Calculations on Si_3≡Si• + S near the HfO2/Si(001) interface (0.6 Å into the Si from interface 1, the upper (001) face of Si against HfO2) with r2SCAN (remark: one site in one model; the site was built around H, so may be tight; a lower structure may be missing; the passivant also bonds to other atoms; the defect moves or rebonds away from this site; not checked against measurements) yield a passivation reaction energy (negative if exothermic) exchanging atoms with orthorhombic S8 (Fermi level at mid-gap of Si) of -1.21 eV and a ΔE_pass for H2S → H2 passivation (exothermic < 0), EF at midgap of Si of -0.93 eV.